{"formula": "amorphous In-Ga-Zn oxide (In:Ga:Zn = 2:1:3)", "case": "In atom (bonded to 6 O at 2.07 to 2.49 Å), defect-free, quenched sample 6", "xc": "r2SCAN with semicore states", "remark": "such values missed their lab check, which had only other elements; a learned potential made the glass", "QCC C_Q for In-115 [MHz]": -225}
{"formula": "bare a-InGaZnO4", "case": "one impact of a neutral 15 eV Ar atom, perpendicular impact, aimed 0.86 Å laterally from an O atom 2.0 Å beneath the top and 1.02 Å from a Zn atom 2.0 Å beneath the top, 0 K slab, at the instant of greatest force on the projectile", "xc": "HSE06 on r2SCAN geometries", "remark": "not checked against measurements; one trajectory, not a mean; a learned potential made the glass", "potential energy V (zero for the slab at rest with the projectile far away) [eV]": 9.32}
{"formula": "bare Ge(100), with buckled dimers (p(2×2))", "case": "N atom (bonded to 2 C and Hf, and to Ge of the surface; one of 2 alike) of intact adsorbed HfCp(NMe2)3, coverage 0.78 per nm²", "xc": "r2SCAN ΔSCF on r2SCAN+rVV10 geometries", "remark": "its lab check passed, but had no case like this; partly dissociated, with a bond stretched by over 18%", "BE(N 1s) relative to E_vac of the surface prior to adsorption (single-line experimental calibration) [eV]": 403.83}
{"formula": "tungstenite (tungsten disulfide)", "sg": "P63/mmc", "case": "defect pair of a S vacancy defect and a Mo atom occupying a W lattice site (Vac_S–Mo_W), 2H polytype, at the measured lattice, charge 0, atom: S with 2 W at 2.36 Å and 1 Mo at 2.37 Å, 2.4 Å from the defect", "xc": "r2SCAN ΔSCF", "remark": "such values missed their lab check, which had only other elements", "S 2p core-level shift relative to the perfect crystal [eV]": -0.13, "S 2p initial-state CLS vs. defect-free bulk [eV]": -0.12, "ΔE_B(S 2p) due to final-state effects (vs. the pristine host) [eV]": -0.01}
{"formula": "(110) face of GaAs with no preadsorbed species", "case": "etch step (*As)2(*AsBr)GaBr → the surface without it + GaBr(g) (GaBr leaving; once the site has reacted with 1 Br2), lateral cell size: 1.35 nm²", "xc": "rev-vdW-DF2//r2SCAN+rVV10", "remark": "not checked against measurements", "energy change on reaction to the separated products [eV]": 2.03, "desorption energy of the gas-phase product [eV]": 0.94}
{"formula": "monoclinic gallium oxide", "case": "defect pair of a S atom occupying an O lattice site and a Be atom occupying a Ga lattice site (S_O–Be_Ga), charge 0, spin 1/2, on the Ga site with 4 O at a mean 1.84 Å and the O site with 3 Ga at a mean 1.91 Å, about Cs symmetry, nucleus: Be with 3 O at 1.61 to 1.62 Å and 1 S at 2.17 Å, part of the defect, 2.17 Å from the atom with the most spin", "xc": "HSE06 hybrid DFT", "remark": "this charge is never the stable one", "smallest in absolute value of the three ⁹Be principal hyperfine couplings [MHz]": 0.44, "principal ⁹Be hyperfine coupling of middle magnitude [MHz]": 2.31, "largest-magnitude principal ⁹Be hyperfine value [MHz]": 2.38}
{"formula": "Al3Ir", "sg": "P63/mmc", "case": "structure type Na3As, shear plane (01-10), shear direction [2-1-10], other σ_ij = 0", "xc": "r2SCAN meta-GGA", "change in volume when sheared to 1.4% strain [%]": 0.0, "change in volume when sheared to 3.5% strain [%]": 0.1, "change in volume when sheared to 7% strain [%]": 0.4, "change in volume when sheared to 10.5% strain [%]": 0.9, "change in volume when sheared to 14% strain [%]": 1.6, "change in volume when sheared to 17.5% strain [%]": 2.4}
{"formula": "excess boron atom in a-Ta4N5", "case": "average over simulation cells, zero-point energy not included", "xc": "PBEsol on rescaled r2SCAN geometries", "remark": "not checked against measurements; a most stable site has a host atom moved to another place, and a lower one may have been missed; a learned potential made the glass", "E_s at the most stable site per atom (α-rhombohedral B reference) [eV]": -0.80}
{"formula": "reaction Ir(EtCp)(cod)* → Ir(cod)* + (EtCp)* on Ir(111) precovered with 5.6 CO per nm²", "case": "1.61 nm² cell, cod: 1,5-cyclooctadiene", "xc": "rev-vdW-DF2", "remark": "this method missed its lab check on clean surfaces' barriers; the barrier may be too high, as the path starts above the reactants' lowest state; any barrier to entering the layer is left out; DFT didn't follow the whole path", "apparent activation barrier, referenced to the gas-phase reactant [eV]": -0.16}
{"formula": "HfSiO4 (hafnium silicate)", "sg": "I41/amd", "case": "interstitial W (W_i)", "xc": "DD-RSH-CAM", "shortest W–O separation, defect charge +4 [Å]": 1.75}
{"formula": "oxidation of the Si–Ge bond in the SiGe cluster model SiF3-Ge(SiH3)3 by H2O2 in aqueous solution", "case": "stepwise oxidation mechanism, 3 additional explicit waters, etchant concentration 1 mol/L", "xc": "r2SCAN-D4/SMD//B3LYP-D4", "remark": "this method missed its lab check; the change with temperature is unreliable; ωB97M-V's barriers for Ge and SiGe are far above those from measured etch rates", "per-bond log10 TST rate (rate in s⁻¹) for 1 M etchant at T = 80 °C": 7.3}
{"formula": "the reaction AlF2I* → AlF2* + I* on Al-terminated Ni2Al3(10-11)", "xc": "harmonic transition-state theory on RPBE//rev-vdW-DF2", "log10(k_1/s⁻¹), forward step, T = 200 °C": 9.8, "log10(k_1/s⁻¹), forward step, T = 300 °C": 10.3, "log10(k_1/s⁻¹), forward step, T = 400 °C": 10.7, "lg(k_rev/s⁻¹) at 300 °C, site-normalised, unit coverages": 9.4, "log10 of the probability of reaction per surface impingement from the gas at 300 °C": 0.0}
{"formula": "wurtzite GaN", "sg": "P63mc", "case": "P on N's site next to interstitial F, charge -1, Cs symmetry, local vibrational mode: the 7th highest of 9, in a phonon gap", "xc": "r2SCAN meta-GGA", "remark": "the structure may be metastable in r2SCAN", "kinetic energy distribution (KED) fraction for the F atom in the defect": 0.63, "mode kinetic energy fraction on N at 2.33 Å from the defect's F": 0.07, "mode kinetic energy fraction on N at 2.34 Å from the defect's F": 0.06, "mode kinetic energy fraction on N at 2.40 Å from the defect's F": 0.03, "vibration angle of the defect's F atom with respect to the c-axis [deg]": 88}
{"formula": "zincblende GeSi", "case": "Co atom occupying a Si lattice site (Co_Si), ordered structure, neutral charge state with 1 unpaired electron, defect concentration 1×10²⁰ cm⁻³", "xc": "HSE06 (partly with r2SCAN force constants) + T-matrix and Boltzmann transport", "remark": "the same calculation in r2SCAN missed its lab check; leaves out scattering by the defect's spin or reorientation; rough, as its electronic state depends on the k-points; the real, disordered material conducts heat much less well", "κ_lat at 300 K with the defects modeled as pure mass disorder [W/m·K]": 108, "lattice thermal conductivity at 300 K with defect scattering from force-constant changes only [W/m·K]": 33.1}
{"formula": "the first transition state in the aqueous cleavage of the Si-C bond of Si(OH)2F-CH3 (a cluster model of a low-k organosilicate) by H3PO4", "case": "3 further explicit waters, etchant at 1 mol/L, associative path; at this point: Si-O forms", "xc": "ωB97M-V/SMD//B3LYP-D4", "Wiberg bond index (WBI) for the Si-C bond to the departing group": 0.82, "IAO charge on the central Si atom [e]": 1.86, "leaving C atom charge (IAO) [e]": -0.93, "WBI of the forming Si–O bond": 0.20}
{"formula": "c-boron nitride", "case": "antisite N on the B sublattice (N_B), N↑ − N↓ equivalent to 1 μB at q = -1 and 0 μB at q = -2, higher-lying local minimum at q = -1", "xc": "DD-r2SCAN + one-dimensional multiphonon theory with HSE06 coupling", "remark": "such values missed their lab check badly, and real capture can be far faster", "electron capture cross section by direct multiphonon emission at 300 K for the defect in charge state -1 [cm²]": 2.3e-19}
{"formula": "polar orthorhombic (Pca21) Hf0.5Zr0.5O2 with Mg on 6.25% of the cation sites and Ta on 12.5% of the cation sites", "case": "stress-free, one quasi-random Hf13Zr13Ta4Mg2O64 cell, single domain, axis 1 the long one and 3 along the polarization as counted from fluorite", "xc": "DFT-LDA", "remark": "not checked against measurements", "stiffness coefficient C11 [GPa]": 390, "stiffness coefficient C22 [GPa]": 390, "stiffness coefficient C33 [GPa]": 378, "stiffness coefficient C23 [GPa]": 130, "stiffness coefficient C13 [GPa]": 118, "stiffness coefficient C12 [GPa]": 156}
{"formula": "aqueous Si–N hydrolysis (cluster: Si(CH3)3-NHSiH3, model for: SiCN, reagent: H2O, assisting species: NH3)", "case": "1 M etchant, 3 more waters treated explicitly, direct channel with no intermediate adduct, distinct from the lowest-lying path found", "xc": "ωB97M-V/SMD//B3LYP-D4", "remark": "this method missed its lab check; ωB97M-V's Si-N barriers are far below those from measured etch rates", "ΔG‡ at 25 °C (maximum rise in G from the reactants or any prior minimum) [kJ mol⁻¹]": 121.9}
{"formula": "Ru(acac)2(CO)2 adsorbed on Ru(10-15) precovered with 8.9 H per nm²", "case": "1.69 nm² cell, acac: acetylacetonate", "xc": "optB88-vdW//rev-vdW-DF2", "remark": "the same calculation in rev-vdW-DF2 missed its lab check on clean surfaces", "adsorption energy ΔE_ads (exothermic negative) [eV]": -2.46}
{"formula": "Pt2Si (diplatinum silicide)", "sg": "I4/mmm", "case": "pure shear stress on the (010) plane in the [100] direction", "xc": "r2SCAN meta-GGA", "shear stress (true) at 1.4% applied shear strain [GPa]": 2.42, "shear stress (true) at 2.4% applied shear strain [GPa]": 4.23, "shear stress (true) at 3% applied shear strain [GPa]": 5.15, "shear stress (true) at 3.5% applied shear strain [GPa]": 6.02, "shear stress (true) at 3.9% applied shear strain [GPa]": 6.64}
{"formula": "quartz (silica)", "sg": "P3221", "case": "defect pair of a Si vacancy defect and a S atom occupying an O lattice site (Vac_Si–S_O), charge +1, spin 1/2, about C1 symmetry, nucleus: S with 2 O at 1.57 to 1.59 Å, part of the defect and with the most spin", "xc": "HSE06 hybrid DFT", "remark": "this charge is never the stable one; the isotropic part lacks core polarization", "isotropic ³³S hyperfine constant [MHz]": 104, "³³S axial hyperfine coupling constant b (where A∥ = a + 2b) [MHz]": 68.0}
{"formula": "an O vacancy near the interface of amorphous Al2O3 on monolayer WSe2", "case": "4.8 Å into the amorphous Al2O3 from interface 1, at a site bonded to 3 Al", "xc": "TASK", "remark": "one site in one model; includes a wider rearrangement of the stack; a lower structure may be missing; the same calculation in HSE06 missed its lab check", "E(+2/0) − E_v, 1L-WSe2 [eV]": 0.94}
{"formula": "anatase TiO2", "sg": "I41/amd", "case": "Al on Ti's site next to N on O's site, charge +1, spin 1/2, about Cs symmetry, nucleus: Al with 4 O at 1.77 to 1.89 Å and 1 N at 1.88 Å, part of the defect, 1.88 Å from the atom with the most spin", "xc": "DD-PBE0 on HSE06 geometries", "²⁷Al nuclear quadrupole coupling constant (NQCC) [MHz]": -7.98, "Voronoi spin population of the atom [electrons]": -0.001}
{"formula": "the reaction SiH3CH3* → SiH2CH3* + H* on Si-terminated NiSi2(111) precovered with 9.5 Cl per nm²", "case": "1.15 nm² cell", "xc": "r2SCAN+rVV10//rev-vdW-DF2", "remark": "the same calculation in rev-vdW-DF2 missed its lab check on clean surfaces' barriers; the surface itself rearranges; the layer rearranges into a higher form than its reference, and a lower one may exist; it binds differently on the clean surface", "E_TS(covered) − E_TS(clean), both relative to the gas phase [eV]": 1.14}
{"formula": "the reaction Rh(acac)(cod)* → Rh(cod)* + acac* on Rh(211) precovered with 7.9 O per nm²", "case": "1.78 nm² cell, acac: acetylacetonate, cod: 1,5-cyclooctadiene", "xc": "RPBE//rev-vdW-DF2", "remark": "the surface itself rearranges; only an estimate, as no saddle converged; the reactant is unbound in this method, so this means little", "forward activation barrier from the adsorbed reactant [eV]": 0.78}
{"formula": "the transition state of the gas-phase ligand exchange SiH(CH3)3 + SiCl(CH3)3 → SiHCl(CH3)2 + Si(CH3)4", "case": "singlet path, step 1 of 2", "xc": "ωB97X-D3(BJ)", "Si-C bond length (bond that breaks during the reaction) [Å]": 1.91, "MBO(Si–C) for the bond broken during the reaction": 0.94, "Si-Cl bond length (bond that breaks during the reaction) [Å]": 2.70, "MBO(Si–Cl) for the bond broken during the reaction": 0.41, "Si–Cl distance (bond formed in the reaction) [Å]": 3.68, "Si-Cl Mayer bond order (bond formed by the reaction)": 0.04}
{"formula": "reaction AlH2(Cp)* → AlH(Cp)* + H* on Al/Cu-terminated θ-CuAl2(101)", "xc": "harmonic transition-state theory on optB88-vdW//rev-vdW-DF2", "remark": "the same calculation in rev-vdW-DF2 missed its lab check on barriers; an earlier saddle may be higher", "log10(k_1/s⁻¹), forward step, T = 200 °C": 10.6, "log10(k_1/s⁻¹), forward step, T = 300 °C": 10.8, "log10(k_1/s⁻¹), forward step, T = 400 °C": 11.0, "lg(k_rev/s⁻¹) at 300 °C, site-normalised, unit coverages": 9.0, "log10 of the probability of reaction per surface impingement from the gas at 300 °C": 0.0}
{"formula": "InAs", "sg": "F-43m", "case": "interstitial Li at the intrinsic stacking fault on (111), charge +1, relative to its lowest site in the bulk on the polar fault's lower-energy side", "xc": "PBEsol on rescaled r2SCAN geometries (VASP)", "remark": "not checked against measurements; uncertain by about 0.005 eV from the potential step across the fault", "site energy E_site for a position adjacent to 3 As and offset 2.1 Å from the middle of the fault toward the cation-polar face [eV]": 0.120, "site energy E_site for a position adjacent to 4 As and offset 5.8 Å from the middle of the fault toward the cation-polar face [eV]": -0.002}
{"formula": "2H-molybdenum disulfide", "sg": "P63/mmc", "case": "interstitial H (H_i), net spin moment: 0 μB for charge +1, 1 μB for charge 0", "xc": "r2SCAN meta-GGA", "remark": "such energies were too low in their lab check", "vertical optical transition energy for electron ionization at q = 0 [eV]": 0.92, "vertical transition energy for radiative hole capture, initial charge state 0 [eV]": 0.07}
{"formula": "RuAl (ruthenium aluminide)", "sg": "Pm-3m", "case": "atomic H adsorbate on the (110)-oriented surface, (5 4 -1) vicinal, unreconstructed, [1-11] step direction, terrace width 10.9 Å, 1 H/10.3 Å of step, H at step with 1 Ru(foot) + 1 Ru(edge) neighbours", "xc": "DFT (PBEsol)", "vertical distance above the unrelaxed step edge [Å]": -0.26, "signed horizontal distance from the ideal, unrelaxed step edge (downhill positive) [Å]": 1.36, "shortest hydrogen-ruthenium distance [Å]": 1.77}
{"formula": "HfC", "sg": "Fm-3m", "case": "Co migration by the vacancy mechanism, on Hf's site, paired with a vacancy of Hf", "xc": "PBEsol on r2SCAN geometries", "remark": "the same calculation in r2SCAN missed its lab check; a lower path may be missing", "activation energy of diffusion at a fixed vacancy concentration [eV]": 2.28}
{"formula": "Si-terminated hexagonal MoSi2(10-11) with one Mo atom 1.7 Å below the surface replaced by Ir", "xc": "BEEF-vdW on rescaled rev-vdW-DF2 geometries", "remark": "the same calculation in rev-vdW-DF2 missed its lab check on pure metals", "formation energy of substitutional Ir on the Mo site (referenced to the elemental solids) [eV]": 0.09, "segregation energy relative to the equivalent site 4.6 Å below the surface (negative if this site is favored) [eV]": -0.54}